At the r²SCAN+SOC level, BaCaIn2AsP (space group C2/m) shows a hole mass (harmonic mean over directions) of 0.355 m_e.

At the PBEsol+D3(BJ) level, BeCuGaS3 (space group Cm) (remark: doubtful) shows a hole mass (harmonic mean over directions) of 1.013 m_e.

At the DFT-HSE06 level, Ca₃SrNb₂O₉ (space group P3̄m1) (remark: doubtful) shows a hole mass (harmonic mean over directions) of 1.797 m_e.

According to DFT-r2SCAN, Al3GaO4 (space group P1) has a hole mass (harmonic mean over directions) of 1.502 m_e, a highest zone-centre vibration of the computed cell of 754.0 cm⁻¹ and an energy of mixing from GaO and AlO in the Imm2 structure of -28.26 meV/atom.

At the DFT (LDA) level, MgYGaO4 (space group Imma) (remark: doubtful) shows a hole mass (harmonic mean over directions) of 1.772 m_e.

According to DFT-r2SCAN, Rb₂NaInI₄ (space group P2/m) (remark: doubtful) has a hole mass (harmonic mean over directions) of 1.126 m_e.

At the DFT-PBEsol level, RbGaBr₃ (space group C2/m) shows a hole mass (harmonic mean over directions) of 1.859 m_e, a shear modulus (Hill average) of 2.72 GPa, a Young's modulus (Hill average) of 7.34 GPa, a highest zone-centre vibration of the computed cell of 304.2 cm⁻¹, a Poisson's ratio (Hill average) of 0.350 and a longitudinal speed of sound in a polycrystal of 1.800 km/s.

At the DFT-HSE06 level, Ag₂GeTe₃ (space group Cmc2₁) shows a hole mass (harmonic mean over directions) of 0.252 m_e.

According to DFT-PBEsol, ordered Mg₀.₅Zn₀.₅S₀.₅Se₀.₂₅Te₀.₂₅ (space group Pm) has a hole mass (harmonic mean over directions) of 0.385 m_e, a shear modulus (Hill average) of 18.99 GPa, a Young's modulus (Hill average) of 51.16 GPa, a highest zone-centre vibration of the computed cell of 350.9 cm⁻¹, an energy of mixing from Zn4S2SeTe and Mg4S2SeTe in the Pm structure of -3.102 meV/atom and a Poisson's ratio (Hill average) of 0.347.

According to mBEEF, SrMgZn2H4F4 (space group Cmmm) has a hole mass (harmonic mean over directions) of 1.754 m_e.

At the DFT-PBEsol level, MgGePAs (space group I2₁2₁2₁) shows a hole mass (harmonic mean over directions) of 0.209 m_e, a shear modulus (Hill average) of 27.41 GPa, a Young's modulus (Hill average) of 71.68 GPa, a Poisson's ratio (Hill average) of 0.308 and a longitudinal speed of sound in a polycrystal of 5.214 km/s.

At the DFT-r2SCAN level, CaZr₂SeO₈ (space group Cmmm) shows a hole mass (harmonic mean over directions) of 2.611 m_e.

According to WC, ordered Zn₀.₂Cd₀.₈S₀.₂Se₀.₈ (space group Imm2) has a hole mass (harmonic mean over directions) of 0.190 m_e.

At the DFT-r2SCAN level, Na₂Al₂PoTe₃ (space group Fmm2) (remark: doubtful) shows a hole mass (harmonic mean over directions) of 0.490 m_e.

According to DFT-PBEsol, NaRbSe (space group P4/nmm) (remark: doubtful) has a hole mass (harmonic mean over directions) of 1.406 m_e.

At the DFT-r2SCAN level, MgCdZn2O4 (space group I-42m) shows a hole mass (harmonic mean over directions) of 0.744 m_e.

According to DFT-PBEsol, SrCu₂Se₂ (space group P3̄m1) has a hole mass (harmonic mean over directions) of 0.183 m_e.

At the DFT-PBEsol level, Lu2S2Te (space group Immm) shows a hole mass (harmonic mean over directions) of 0.292 m_e, a shear modulus (Hill average) of 28.23 GPa, a Young's modulus (Hill average) of 71.49 GPa, a Poisson's ratio (Hill average) of 0.266 and a longitudinal speed of sound in a polycrystal of 3.663 km/s.

According to PBEsol+D3(BJ), ordered Mg₀.₂₅Zn₀.₇₅Se (space group Pm) has a hole mass (harmonic mean over directions) of 0.318 m_e.

At the DFT-r2SCAN level, ScAuO₂ (space group R3̄m) shows a hole mass (harmonic mean over directions) of 0.414 m_e.

At the DFT-r2SCAN level, In₃Ga₃As₂P₄ (space group Pmm2) shows a hole mass (harmonic mean over directions) of 0.176 m_e.

According to WC, Ba2Y2AgAuSe2Te4 (space group Amm2) has a hole mass (harmonic mean over directions) of 0.284 m_e.

According to DFT (LDA), HgAl4Sb4S (space group R3m) (remark: doubtful: the gap is so narrow that the bands may be inverted) has a hole mass (harmonic mean over directions) of 0.140 m_e.

At the rMGGAC level, CaCd₂ZnSe₄ (space group R3m) shows a hole mass (harmonic mean over directions) of 0.631 m_e.